formula  system  theory  remark  1σ spread in the O K-edge centroid shift across 35 sites [eV]  change in centroid energy of an atom's O K-edge absorption on introducing the defect, averaged over the 4 sites with a first coordination shell of 2 In and 1 Zn [eV]  change in centroid energy of an atom's O K-edge absorption on introducing the defect, averaged over the 3 sites with a first coordination shell of 2 In and 2 Zn [eV]  average defect-induced shift in the spectral centroid of the O K edge, same atom with and without the defect, for the 4 absorbing sites bonded to 3 In [eV]  change in centroid energy of an atom's O K-edge absorption on introducing the defect, averaged over the 9 sites with a first coordination shell of 3 In and 1 Zn [eV]  average defect-induced shift in the spectral centroid of the O K edge, same atom with and without the defect, for the 12 absorbing sites bonded to 4 In [eV]
amorphous In-Zn oxide (In:Zn = 2:1)  O atom (of those within 4 Å) whose 1s level changes most at an O vacancy (charge +2)  r²SCAN with half a core hole  such values missed their lab check; a learned potential made the glass; some sites aren't minima in HSE06; some sites include a lasting rearrangement of the glass  0.24  -0.31  0.05  -0.02  -0.11  -0.33